{"compound": "Si₅C₃Sn₂", "space_group": "Imm2", "method": "AM05", "remark": "doubtful: it includes the strain energy of another functional's geometry", "enthalpy of formation [eV/atom]": 0.18}
{"compound": "lanthanum nickel antimonide LaNiSb", "space_group": "F4̄3m", "method": "PBEsol", "mean atomic volume [Å³/atom]": 23.1}
{"compound": "ZnCd₃SeTe₃", "space_group": "Pmm2", "method": "evGW0@r2SCAN", "calculated E_gap [eV]": 1.65}
{"compound": "HfWSi₂C₄", "space_group": "P3m1", "method": "r²SCAN", "mean atomic volume [Å³/atom]": 12.3}
{"compound": "Rb2YScS4", "space_group": "P2/m", "method": "DD-RSH-CAM+SOC", "calculated minimum direct band gap [eV]": 3.723}
{"compound": "FeNi₃Al₄ intermetallic", "space_group": "P4/mmm", "method": "HSE06", "lowest Γ-point phonon frequency excluding acoustic modes (imaginary reported as negative) [cm⁻¹]": 126.0}
{"compound": "SrHOI", "space_group": "P6₃mc", "system": "pressure: 6 GPa", "method": "optB88-vdW", "mean atomic volume [Å³/atom]": 20.0}
{"compound": "Cs2RbTlPd2S4", "space_group": "Cm", "system": "+1.12% shear strain between [001] and [010]", "method": "WC", "calculated minimum direct band gap [eV]": 1.263}
{"compound": "LaY2HfO", "space_group": "P4/mmm", "method": "SCAN+rVV10", "calculated E_gap [eV]": 0.00}
{"compound": "ordered AlP₀.₈As₀.₂", "space_group": "I4̄m2", "method": "DD-RSH-CAM", "calculated E_gap [eV]": 2.38}
{"compound": "B5P2AsBi2", "space_group": "C2", "method": "HSE06", "mean atomic volume [Å³/atom]": 14.9}
{"compound": "hafnium tin selenide HfSnSe₄", "space_group": "P2/m", "method": "PBEsol", "calculated E_gap [eV]": 0.00}
{"compound": "BSiPN₄", "space_group": "R3", "method": "optPBE-vdW", "m_e* [m_e]": 1.63}
{"compound": "HfVSe₂Te₂", "space_group": "P6̄m2", "method": "HSE06", "calculated E_gap [eV]": 0.00}
{"compound": "TaNbN", "space_group": "P4/nmm", "method": "HSE06", "electronic DOS in a window of about ±0.2 eV centered on the Fermi energy [states/eV per atom]": 0.453, "polycrystalline shear modulus in the Voigt-Reuss-Hill approximation [GPa]": 120.2, "polycrystalline Young's modulus (Hill) [GPa]": 315.3, "C11 [GPa]": 478.8, "C12 [GPa]": 176.1, "C13 [GPa]": 196.2}
{"compound": "A15 vanadium-gallium", "system": "under biaxial strain of +3% in the (001) plane", "method": "r²SCAN", "remark": "without LO-TO splitting", "highest Γ-point phonon frequency [cm⁻¹]": 268}
{"compound": "KMg₄Bi₃ intermetallic", "space_group": "P4/mmm", "method": "PBEsol", "lowest Γ-point phonon frequency excluding acoustic modes (imaginary reported as negative) [cm⁻¹]": 39.11, "mean κ_lat (T = 300 K) [W/(m·K)]": 1.148, "phonon thermal conductivity perpendicular to the c-axis at 300 K [W/(m·K)]": 1.552, "κ_L,c(300 K) [W/(m·K)]": 0.339, "lattice thermal conductivity (κ_xx + κ_yy + κ_zz)/3 at 300 K with one isotope per element [W/(m·K)]": 1.180}
{"compound": "AgIn₂PSe₂", "space_group": "I4̄m2", "system": "under biaxial strain of -0.5% in the (001) plane", "method": "PBEsol", "elastic strain energy [meV per atom]": 0.238, "average in-plane normal stress (+ tensile, − compressive) [GPa]": -0.287}
{"compound": "hafnium niobium nitride Hf₃NbN₄", "space_group": "P6̄m2", "method": "MACE-MPA-0 (machine-learned potential)", "C44 [GPa]": 147.2, "isotropic Poisson ratio (VRH)": 0.265, "v_L (polycrystal) [km s⁻¹]": 6.366, "v_t (polycrystal) [km s⁻¹]": 3.598, "θ_D from the mean sound velocity [K]": 529.6}
{"compound": "Li₅HBr₃F", "space_group": "Cm", "method": "PBEsol", "lowest Γ-point phonon frequency excluding acoustic modes (imaginary reported as negative) [cm⁻¹]": -303.3, "orientationally averaged electronic relative permittivity ε_r,∞": 2.866, "directionally averaged long-wavelength refractive index": 1.693}
{"compound": "Cu2AgZn", "space_group": "P4/mmm", "system": "on the lattice of Pd2AgZn", "method": "HSE06", "lowest Γ-point phonon frequency excluding acoustic modes (imaginary reported as negative) [cm⁻¹]": 92.97}
{"compound": "NbRhCoNi₃ intermetallic", "space_group": "R3m", "method": "PBEsol", "remark": "not the ground state", "enthalpy of formation [eV/atom]": -0.23}
{"compound": "copper tungsten selenide CuWSe₄", "space_group": "P2/c", "method": "PBEsol", "density [g/cm3]": 8.059, "average nearest-neighbour interatomic distance [Å]": 2.447, "a-axis length [Å]": 5.394, "cell length b [Å]": 7.046, "cell parameter along the c axis [Å]": 6.113, "Se-site bond distance averaged over the first neighbor shell [Å]": 2.487}
{"compound": "CaMnTe2O8", "space_group": "C2/m", "method": "r2SCAN+SOC", "maximum spin magnetic moment on a single atom [μ_B]": 2.780, "maximum absolute local orbital moment [μ_B]": 0.015}